{"formula": "α-quartz SiO2 (10-10) slab, vicinal silanol coverage 7.6 nm⁻²", "case": "etch step (*O)2Si(OH)2 + H2O(g) + H2O(g) → (*O)Si(OH)3 + *OH + H2O(g) (H2O breaking the Si-O back bond, with a second H2O as the proton's relay; once the site has reacted with 1 H2O), 1.31 nm² cell", "xc": "r2SCAN+rVV10", "slab HOMO energy vs. vacuum after reaction, with any gas-phase product removed [eV]": -7.86, "slab LUMO energy vs. vacuum after reaction, with any gas-phase product removed [eV]": -1.64, "change in outward dipole moment per cell after the reaction step and removal of any gaseous product, relative to the surface before the step [e Å]": 0.45}
{"formula": "otherwise H-covered Si(001)-2×1", "case": "reaction GeH3SiH3(g) → GeH3* + SiH3* (dissociative adsorption) at the two atoms of one dimer (bare Si and bare Si), 2.36 nm² cell", "xc": "r2SCAN+rVV10", "remark": "its k-points omit Γ, so the gap may be too wide", "E_HOMO − E_vac of the slab before the reaction step [eV]": -5.15, "vacuum-referenced LUMO level of the slab prior to the reaction [eV]": -3.98}